Calculated properties

With DFT-r2SCAN, we obtain for La8RuSn2 in C2/m a ΔHf of -0.46 eV per atom.

Calculations on CdF6Zn2 in C2/m with DFT-r2SCAN yield a ΔHf of -2.52 eV per atom.

Calculations on K2P3Rb2 in Cmcm with r2SCAN+rVV10 yield a ΔHf of -0.51 eV per atom.

Calculations on Ac2IrHg in R-3m with DFT-r2SCAN yield a ΔHf of -0.69 eV per atom.

Calculations on CaAl4Si2O11 in Cc with DFT-r2SCAN yield a ΔHf of -3.19 eV per atom.

With DFT-r2SCAN, we obtain for BaF2O5TeW in P2_1/c a ΔHf of -2.52 eV per atom.

With DFT-r2SCAN, we obtain for Ca2Mg15In2 in R-3m a ΔHf of -0.08 eV per atom.

Calculations on Ti2MnNiRh2Al2 in P-4m2 with DFT-r2SCAN yield a ΔHf of -0.77 eV per atom.

Calculations on AsPtSc in F-43m with DFT-r2SCAN yield a ΔHf of -1.25 eV per atom.

Calculations on CeF5K in Immm with DFT-r2SCAN yield a ΔHf of -3.69 eV per atom.

With DFT-r2SCAN, we obtain for FePd6V in P4/mmm a ΔHf of -0.22 eV per atom.

Calculations on Ca3NiP2 in Pnma with DFT-r2SCAN yield a ΔHf of -1.08 eV per atom.

Calculations on F7Rb2Re in C2/c with DFT-r2SCAN yield a ΔHf of -2.74 eV per atom.

Calculations on C11H11N3O6S in Cc with r2SCAN+rVV10 yield a ΔHf of -0.32 eV per atom.

Calculations on In7Pd2Sc in I4/mmm with DFT-r2SCAN yield a ΔHf of -0.46 eV per atom.

Calculations on CaMnNiP2 in I-4m2 with DFT-r2SCAN yield a ΔHf of -0.87 eV per atom.

With r2SCAN+rVV10, we obtain for Br5ITl in P-1 a ΔHf of -0.28 eV per atom.

Calculations on C4H9Br3FMnN in P2_1 with r2SCAN+rVV10 yield a ΔHf of -0.53 eV per atom.

Calculations on MnNi3Se6 in R3 with DFT-r2SCAN yield a ΔHf of -0.38 eV per atom.

Calculations on Br6MgRbU in P-31c with r2SCAN+U yield a ΔHf of -1.81 eV per atom.

With DFT-r2SCAN, we obtain for Ag4Ca3 in R-3 a ΔHf of -0.26 eV per atom.

With r2SCAN+rVV10, we obtain for AsPtSe4 in C2/m a ΔHf of -0.23 eV per atom.

With DFT-r2SCAN, we obtain for SrCaMgAl in F-43m a ΔHf of -0.12 eV per atom.

Calculations on Br2IMnTl in P2_1/m with r2SCAN+U+rVV10 yield a ΔHf of -0.98 eV per atom.

Calculations on Ba2FeO3F in P4/nmm with r2SCAN+U yield a ΔHf of -2.86 eV per atom.

With DFT-r2SCAN, we obtain for LaY2Al9 in R-3m a ΔHf of -0.44 eV per atom.

With DFT-r2SCAN, we obtain for Ge2SrZn in Cmcm a ΔHf of -0.46 eV per atom.

Calculations on Al4La4O15SrTi in Cmmm with DFT-r2SCAN yield a ΔHf of -3.58 eV per atom.

With DFT-r2SCAN, we obtain for Ca3Co3N5 in P-1 a ΔHf of -0.53 eV per atom.

Calculations on Au4GeSr5 in P4/mmm with DFT-r2SCAN yield a ΔHf of -0.72 eV per atom.

Calculations on Ba3Te in R-3m with r2SCAN+rVV10 yield a ΔHf of -0.97 eV per atom.

Calculations on H6K2LiMn in P-3m1 with DFT-r2SCAN yield a ΔHf of -0.29 eV per atom.